DFT results

Al3B2As5 (space group R3m, No. 160) by PBEsol -> crystal density 4.150 g/cm3, mean nearest-neighbour (NN) spacing 2.241 Å, cell parameter a 3.752 Å, unit-cell edge length c 46.98 Å, average distance from the Al site to its 4 nearest neighbors 2.392 Å
In2Ga2Sb3P (space group R3m, No. 160), under biaxial strain of +2% in the (0001) plane by PET-OMat-S (machine-learned potential) -> volume per atom 31.9 Å³ per atom
intermetallic ScTaGa2 (space group Pmn21, No. 31) by PBE -> electronic DOS in a window of about ±0.4 eV centered on the Fermi energy 0.548 states/eV per atom
In2SbI (space group P63mc, No. 186) by PBE+D3(BJ) -> me* 0.38 m_e
HfWN2 (space group P-6) by MS2 -> electronic DOS in a window of about ±0.4 eV centered on the Fermi energy 0.153 states/eV per atom
ZrTiV2Co4Si4 (space group Pm, No. 6), +2% biaxial (001) strain at constant perpendicular cell length by r2SCAN -> calculated electronic band gap 0.00 eV
hafnium niobium vanadium oxide (HfNbV2O8) (space group C2/m, No. 12), under biaxial strain of -1.2% in the (100) plane by RPBE -> electronic DOS in a window of about ±0.4 eV centered on the Fermi energy 0.487 states/eV per atom, spin polarisation in the vicinity of the Fermi level 98.98 %, maximum local spin moment 1.439 μB
3R-MoS2 by WC -> calculated electronic band gap 0.71 eV
ordered Sn0.5Si0.5O2 (space group Cc, No. 9) by HSE06 -> calculated electronic band gap 4.57 eV
intermetallic MnCo3PbGa3 (space group R3, No. 146), under biaxial strain of -2% in the (0001) plane by PBEsol -> strain perpendicular to the (0001) plane 2.367 %
titanium tantalum niobium nitride (TiTa2NbN4) (space group P2/m, No. 10), external pressure of 3 GPa by r2SCAN -> volume per atom 10.3 Å³ per atom
intermetallic Pt2Ru3 (space group I4/mmm, No. 139), under biaxial strain of +1.6% in the (001) plane by PBE -> cell parameter a 2.763 Å, unit-cell edge length c 19.31 Å, crystal density 15.62 g/cm3, mean nearest-neighbour (NN) spacing 2.710 Å, smallest first-neighbour distance of platinum 2.744 Å, maximum first-shell Pt–neighbour separation r_max 2.874 Å
scandium yttrium nitride (Sc2YN3) (space group Immm, No. 71) by HSE06 -> calculated lowest direct band-gap energy E_dir 1.621 eV
Sn2Ge2SSe3 (space group R-3m, No. 166), under biaxial strain of +2.4% in the (0001) plane by SCAN -> elastic strain energy 7.857 meV atom⁻¹, ⟨σ∥⟩ (tension positive) 2.189 GPa
intermetallic LiHfAu2 (space group Fm-3m, No. 225), external pressure of 2 GPa by PBE -> electronic DOS in a window of about ±0.2 eV centered on the Fermi energy 0.546 states/eV per atom, average vF 6.453 10⁵ m/s
intermetallic AgLi (space group Pm-3m, No. 221), in the unit cell of AgMg by PET-OMat-S (machine-learned potential) (remark: without LO-TO splitting) -> highest-frequency Γ mode without LO–TO splitting 245 cm^-1
BiSbSeTe2, freestanding sheet, uniaxially strained in-plane by +3%, normal to a shortest lattice vector by r2SCAN -> cell parameter a 4.235 Å, cell length b 7.621 Å, mean nearest-neighbour (NN) spacing 3.014 Å, thickness d from the bottommost to the topmost atom 7.090 Å, smallest first-neighbour distance of antimony 2.978 Å, maximum first-shell Sb–neighbour separation r_max 3.109 Å
cadmium tin nitride (CdSnN2) (space group R3m, No. 160) by LDA -> crystal density 7.017 g/cm3, mean nearest-neighbour (NN) spacing 2.072 Å, cell parameter a 3.493 Å, unit-cell edge length c 17.41 Å, average distance from the Cd site to its 4 nearest neighbors 2.197 Å
PbSiAs2, sheet by HSE06 -> calculated electronic band gap 0.77 eV
La3Si2N3O4 (space group I-4m2), on the lattice of La3Ti2N3O4 by r2SCAN -> me* 0.37 m_e
MgZn (space group Pm-3m), at 2.5 GPa by PBEsol -> cell parameter a 3.211 Å, crystal density 4.497 g/cm3, mean nearest-neighbour (NN) spacing 2.781 Å, smallest first-neighbour distance of magnesium 2.781 Å, maximum first-shell Mg–neighbour separation r_max 2.781 Å, volumetric change -4.029 %
GaBAs2 (space group P-4m2, No. 115), external pressure of 4 GPa by PBE0 -> calculated electronic band gap 1.64 eV
AuBiSe4 (space group P2/m) by r2SCAN+rVV10 -> electronic DOS in a window of about ±0.2 eV centered on the Fermi energy 0.132 states/eV per atom
SrPbSn2O6 (space group P4/mmm) by MACE-MPA-0 (machine-learned potential) -> compression modulus 141 GPa